Calculated properties

1. ScCuO3 (R-3c), on the lattice of GdCuO3: WC N(E) within ~0.2 eV of E_F 0.312 states/eV per atom
2. MgSiB4 (P6/mmm), on the lattice of MgAlB4: WC N(E) within ~0.2 eV of E_F 0.152 states/eV per atom